Computed values

- Fe2NiPt [I4/mmm], neutral Fe vacancy, 32-atom cell: DFT (PBEsol) DOS within ~0.4 eV of EF 0.885 states/eV per atom, spin polarization near the Fermi level -25.97 %, largest local spin magnetic moment μ_spin 2.849 μ_B